Calculated properties

1. Ca2Au3Ga4Ge [P-4m2]: r2SCAN optical dielectric constant (real part, 633 nm) -10, imaginary permittivity ε″ at 633 nm 17
2. Cu1 Na1 Se2 [Pnnm]: r2SCAN shifted to the HSE06 gap a-axis refractive index at 589 nm 3.54, nb(589 nm) 3.37, refractive index nc at 589 nm 3.05
3. ScMg14Zn [P4/mmm]: r2SCAN volume-normalised absorption cross-section of a small spherical particle in water over 400–700 nm 8.2 μm²/μm³, volume-normalised absorption cross-section of a small spherical particle in water over 700–1350 nm 1.7 μm²/μm³
4. C2 Nb4 S1 Sn1 [P-6m2]: r2SCAN free-carrier plasma frequency 4.93 eV, rms band velocity at the Fermi level 6.15 ×10⁵ m/s, ρλ 13.4 ×10⁻¹⁶ Ω m², minimum unscreened plasma frequency 3.35 eV, maximum Drude plasma frequency 5.55 eV, resistivity scaling figure of merit ρλ for the best axis 10.5 ×10⁻¹⁶ Ω m²
5. La1 Ni4 Pt1 [Cmmm]: r2SCAN C44 59.3 GPa, C55 77.0 GPa, C66 65.5 GPa
6. La3 Mg1 [I4/mmm]: r2SCAN absorptive part of the interband relative permittivity at 0.5 eV 83, absorptive part of the interband relative permittivity at 0.75 eV 77, absorptive part of the interband relative permittivity at 1 eV 50, absorptive part of the interband relative permittivity at 1.25 eV 41, absorptive part of the interband relative permittivity at 1.5 eV 34, absorptive part of the interband relative permittivity at 2 eV 19
7. Al1 Ga2 Ti6 [P-62m]: r2SCAN DOS at the Fermi level 0.76 per eV per atom
8. KTlBr2 [P4/mmm]: r2SCAN+rVV10 effective mass of electrons 0.35 m0
9. C8H10N14O4 [P-1]: r2SCAN+rVV10 DOS effective mass md* of the conduction band 8.7 m0, 300 K effective density of conduction-band states NC 6.5e+20 cm⁻³, ΔE to next CB 0.62 eV, valence-band hole effective mass 2.1 m0, valence band DOS mass 2.4 m0, valence band effective density of states Nv at room temperature 9.3e+19 cm⁻³
10. Mn2 O11 P3 [P-1]: r2SCAN+U E_hull 40 meV atom⁻¹, theoretical density 3.29 g/cm^3
11. Ca2 La1 Sc1 Se4 [P2/m]: r2SCAN+rVV10 E_f -2.12 eV/atom
12. As1 O24 P6 Ta3 [R3]: r2SCAN C11 105 GPa, C12 30.2 GPa, C13 38.6 GPa, C33 73.0 GPa, C44 47.8 GPa, C14 -10.9 GPa
13. La2Sc4Sn3O2 [I4/mmm]: r2SCAN PDOS(EF) of lanthanum 5d orbitals per eV per atom of La 0.39, PDOS(EF) of lanthanum 4f orbitals per eV per atom of La 0.065, PDOS(EF) of scandium 3d orbitals per eV per atom of Sc 0.55, PDOS(EF) of tin 5s orbitals per eV per atom of Sn 0.004, PDOS(EF) of tin 5p orbitals per eV per atom of Sn 0.10, PDOS(EF) of oxygen 2p orbitals per eV per atom of O 0.026
14. Fe1 Ru2 Si1 [P4/mmm]: r2SCAN magnetic moment per atom 0.00 μB/atom
15. In2 Ir1 Pt1 [P4/mmm]: r2SCAN Ir 5d orbital occupancy per atom 8.2, barycentre of the filled part of the Ir 5d band referenced to the Fermi energy -2.76 eV, Pt 5d orbital occupancy per atom 9.1, barycentre of the filled part of the Pt 5d band referenced to the Fermi energy -3.60 eV, In 5s orbital occupancy per atom 1.0, barycentre of the filled part of the In 5s band referenced to the Fermi energy -7.37 eV
16. CuCdNp2O8 [Cmmm]: HSE06 calculated min. direct gap 3.12 eV